Calculated properties

1. Bi2GeO5 (Cmc2_1): DFT-r2SCAN E_form -1.53 eV per atom
2. NaO(10-10) with a CaCN2(01-12) overlayer: r2SCAN+rVV10 work of separation W_sep 0.753 J/m², minimum atom–atom distance between film and substrate 2.32 Å, interfacial dipole shift 0.771 eV
3. P63/mmc SrAgP(0001) on P-3m1 ZrSe2(0001): r2SCAN+rVV10 with HSE06 band edges VBO (film relative to the substrate) 0.856 eV, CBO (film relative to the substrate) 0.953 eV
4. Y2MoO6(100) with a cubic ZnS(110) overlayer: r2SCAN+rVV10 work of separation W_sep 0.517 J/m², minimum atom–atom distance between film and substrate 2.02 Å, interfacial dipole shift 0.844 eV
5. KAs(010) with a CaF2(111) overlayer: r2SCAN+rVV10 work of separation W_sep 0.188 J/m², minimum atom–atom distance between film and substrate 2.72 Å, interfacial dipole shift 0.448 eV
6. CuGe (Imma): DFT-r2SCAN shear modulus of elasticity 44 GPa, Young's modulus of elasticity 116 GPa
7. Fm-3m ScAs(100) on Cmcm NiB(010): r2SCAN+rVV10 work of separation W_sep 1.59 J/m², minimum atom–atom distance between film and substrate 2.36 Å, Φ(film) − Φ(substrate) -0.835 eV
8. hexagonal MoTe2(0001) with a Li2O(111) overlayer, fit 2: r2SCAN+rVV10 work of separation W_sep 0.323 J/m², minimum atom–atom distance between film and substrate 2.98 Å, interfacial dipole shift -0.517 eV
9. I41/amd NbBO4(110) on P21/c Pb2O3(10-1): r2SCAN+rVV10 with HSE06 band edges VBO (film relative to the substrate) -1.12 eV, CBO (film relative to the substrate) 1.19 eV
10. Au(111) contact to Ba4Ta2O9(0001): r2SCAN+rVV10 with HSE06 band edges (remark: this method failed a lab check: a barrier's change between two metals on one substrate) barrier height ΦBn 4.77 eV, barrier height ΦBp 0.834 eV
11. Bi2Se3 on phosphorene: r2SCAN+rVV10 with HSE06 band edges (remark: unreliable, as it has next to no gap; this method failed a lab check: barrier for holes) VBO (bottom layer relative to the top layer) 0.887 eV
12. pyrochlore Bi2Sn2O7: DFT-r2SCAN mass density 8.50 g/cm^3, energy relative to the most stable decomposition products 22 meV per atom, cohesive energy 4.43 eV per atom
13. C16 Zr2Fe: DFT-r2SCAN mass density 6.94 g/cm^3, energy relative to the most stable decomposition products 112 meV per atom, cohesive energy 5.34 eV per atom, density of states at the Fermi level 1.25 per eV per atom
14. interface of SiGe (Ge fraction 0.625) with Ge on a (110) Ge substrate: HSE06 with spin–orbit coupling CBO (second layer relative to the first layer) 0.0557 eV, VBO (first layer relative to the second layer) -0.243 eV, calculated bandgap of the first layer 0.903 eV, calculated bandgap of the second layer 0.716 eV
15. Imm2 Cu2GeTe3(010) on Fd-3m MgSc2S4(110): r2SCAN+rVV10 with HSE06 band edges (remark: this method failed a lab check: a barrier's change between two metals on one substrate) barrier height ΦBn 1.17 eV, barrier height ΦBp 1.44 eV
16. Ba2PCl(0001) with an Ag(110) overlayer, fit 2: r2SCAN+rVV10 (remark: this method failed a lab check: work of separation) work of separation W_sep 0.487 J/m²
17. Ru5Si3(100) contact to rhombohedral Al2O3(0001): r2SCAN+rVV10 with HSE06 band edges (remark: this method failed a lab check: a barrier's change between two metals on one substrate) barrier height ΦBn 4.46 eV, barrier height ΦBp 3.73 eV
18. Ta(110) on top of HfO2(101) (tetragonal zirconia type): r2SCAN+rVV10 interface spacing 1.30 Å
19. Ca2AsI (R-3m): r2SCAN+rVV10 mass density 3.85 g/cm^3, energy relative to the most stable decomposition products -42 meV per atom, cohesive energy 3.89 eV per atom
20. cubic C(100) with an Ag3PSe4(110) overlayer: r2SCAN+rVV10 minimum atom–atom distance between film and substrate 1.80 Å
21. interface of In0.0625Al0.6875Ga0.25N with AlGaN (Al fraction 0.875) on a (0001) AlN substrate: HSE06 with spin–orbit coupling (remark: this method failed a lab check: barrier for holes) VBO (first layer relative to the second layer) 0.420 eV
22. single-layer HfSe2 supported on AuAl2(111): r2SCAN+rVV10 with HSE06 band edges (remark: this method failed a lab check: a barrier's change between two contacts, against spectra) barrier height ΦBn 0.228 eV, barrier height ΦBp 0.908 eV
23. ScAs(100) contact to MgO(100): r2SCAN+rVV10 with HSE06 band edges (remark: this method failed a lab check: a barrier's change between two metals on one substrate) barrier height ΦBn 3.68 eV, barrier height ΦBp 3.01 eV
24. Sb(0001) on top of Ga2O3(100) (β-gallia type): r2SCAN+rVV10 with HSE06 band edges barrier height ΦBn 0.707 eV